DFT results

Calculations on ordered Tl₂Se₂.₅Te₀.₅ [#87] (at 1 GPa) with GGA-PBEsol yield a mean atomic volume of 26.2 Å³/atom.
With PET-OMat-S (machine-learned potential), we obtain for Co₄Al₃ [#139] a mean atomic volume of 12.2 Å³/atom.
With GGA-PBEsol, we obtain for Fr₃RbK₂Bi₂ [#156] a mean atomic volume of 51.7 Å³/atom.
With HSE, we obtain for Sr2PtNi3 [R-3m] a heat of formation of -0.20 eV atom⁻¹.
With HSE, we obtain for LaIrCoO6 [P312] a total magnetic moment per atom of 0.33 μB/atom.
With HSE, we obtain for FePt₃Zn₂ [#123] a total magnetic moment per atom of 0.68 μB/atom.
With HSE, we obtain for SrPbMgH₆ [#156] a length of lattice vector a of 5.560 angstrom, a lattice constant c of 4.173 angstrom, a crystal density of 4.833 g/cm³, a mean nearest-neighbour (NN) spacing of 2.048 angstrom, a shortest center-to-vertex distance in the Mg coordination polyhedron of 1.886 angstrom and a longest Mg–X distance (X = first-shell neighbor) of 2.098 angstrom.
Calculations on Ca₂Mg₅Si₃ [#99] (with the lattice vectors of Sr₂Mg₅Si₃) with WC yield a near-Fermi-level density of states (DOS, window half-width ≈ 0.2 eV) of 0.285 states/eV per atom.